Calculated properties

[DD-RSH-CAM] B₄C (space group Cm), Asᵢ (remark: a lower state may be missing; a further charge may be stable; the guest may have taken a host atom's site; this method missed its lab check): highest stable charge q = 3 e
[DD-RSH-CAM] 2H-WSe2 (space group P63/mmc), interstitial Ti (remark: a lower state may be missing; this method missed its lab check): highest stable charge q = 2 e, q_min (lowest stable charge state) = 0.00 e
[r2SCAN+rVV10 with HSE06 band edges] rhombohedral GeTe, Sc_Ge (remark: a further charge may be stable; this method missed its lab check): highest stable charge q = 1 e, q_min (lowest stable charge state) = 0.00 e
[DD-RSH-CAM] alpha-SnO (space group P4/nmm), Bᵢ (remark: a lower state may be missing; this method missed its lab check): highest stable charge q = 1 e, q_min (lowest stable charge state) = 0.00 e
[hybrid DFT (HSE06)] wurtzite AlN (space group P63mc), interstitial Fe (remark: a lower state may be missing; a charge may not be stable; this method missed its lab check): highest stable charge q = 3 e
[r2SCAN with HSE06 band edges] B-Ta2O5 (space group C2/c), Cl on O's site, on the 4e site with 2 Ta neighbours at a mean 1.91 Å (remark: a further charge may be stable; this method missed its lab check): highest stable charge q = 1 e, q_min (lowest stable charge state) = 0.00 e
[DD-RSH-CAM] B3 AlP, Ge_P (remark: this method missed its lab check): highest stable charge q = 1 e, q_min (lowest stable charge state) = -1 e
[DD-RSH-CAM] o-HfO₂ (space group Pca2₁), Bi_Hf (remark: this method missed its lab check): highest stable charge q = 1 e, q_min (lowest stable charge state) = -1 e
[hybrid DFT (HSE06)] ZnO, Ga_Zn (remark: a further charge may be stable; this method missed its lab check): highest stable charge q = 1 e, q_min (lowest stable charge state) = 0.00 e
[r2SCAN with HSE06 band edges] beta-Si₃N₄, Zr_Si (remark: a further charge may be stable): highest stable charge q = 0.00 e
[DD-RSH-CAM] 2H-MoS2 (space group P63/mmc), Nb on Mo's site (remark: this method missed its lab check): highest stable charge q = 0.00 e, q_min (lowest stable charge state) = -1 e
[hybrid DFT (HSE06)] c-BN, Ti_B (remark: this method missed its lab check): highest stable charge q = 1 e, q_min (lowest stable charge state) = -1 e
[DD-RSH-CAM] GaAl7N8 (space group Cm), interstitial Fe, an ordered alloy (remark: a lower state may be missing; a further charge may be stable; this method missed its lab check): highest stable charge q = 3 e
[hybrid DFT (HSE06)] ordered InAs₀.₂₅P₀.₇₅ (space group P4̄3m), Hᵢ, alloy with an ordered atomic arrangement (remark: a charge may not be stable; a lower state may be missing; a further charge may be stable): highest stable charge q = 1 e, q_min (lowest stable charge state) = -1 e
[hybrid DFT (HSE06)] cubic In₂O₃, Asᵢ (remark: a lower state may be missing; this method missed its lab check): highest stable charge q = 5 e, q_min (lowest stable charge state) = 0.00 e
[hybrid DFT (HSE06)] Pb₂ZrTiO₆ (space group R3m), Al_Ti (remark: a lower state may be missing; a further charge may be stable; not checked against measurements): highest stable charge q = 1 e, q_min (lowest stable charge state) = -1 e